First-principles data

formula & system & method & remark & energy relative to the polar Pca21 film [meV per formula unit] \\
\hline
Ce-doped t-ZrO$_2$ (P42/nmc, 12.5% Ce on cation sites) & 0% biaxial strain relative to the polar phase's (111) plane, lowest-energy orientation for this phase, one Zr$_{28}$Ce$_4$O$_{64}$ SQS cell & DFT-LDA & the same calculation in r2SCAN+rVV10 missed its lab check & -11.8 \\